Calculated properties

Formula, Symmetry, Case, Method, Remark, Result
α-cristobalite SiO2(101) with 4.9 single silanols per nm², -, "O atom (in C3H8AlO2; bonded to C and Al; accepting an H bond from O) of the adsorbed product of the step O-AlMe(OiPr)* + H2O → O-Al(OH)(OiPr)* + CH4 (earlier: AlMe2(OiPr) monomer binds at O-H and loses Me as CH4), coverage 0.61 per nm²", r²SCAN on r²SCAN+rVV10 geometries, the product may have lower forms, "ground-state q_Bader(O) -1.37 e; Bader atomic charge q(O) in the core-hole final state, hole charge counted -0.77 e; Bader electrons gained by the adsorbate upon core-hole creation (overestimates the charge transfer) 0.13"
monoclinic HfO2, P21/c, "Sn on Hf's site next to interstitial O, charge +2", DFT-r2SCAN, -, q_Bader(O) for one atom 3.6 Å from the defect center -1.33 e; q_Bader(O) for one atom 3.8 Å from the defect center -1.35 e; q_Bader(O) for one atom 4.6 Å from the defect center -1.33 e
"hydroxylated α-Al2O3(0001), with 15.3 bridging OH per nm²", -, "surface O atom (bonded to H and Al, and to Al of the adsorbate; accepting an H bond from O, donating an H bond to O; 0.4 Å above the adsorbate-free surface's top heavy atom) beside intact adsorbed AlMe, coverage 0.73 per nm²", r²SCAN on r²SCAN+rVV10 geometries, "at best metastable, as a reacted form is lower; a bond of the surface opens", "ground-state q_Bader(O) -1.53 e; Bader atomic charge q(O) in the core-hole final state, hole charge counted -0.96 e"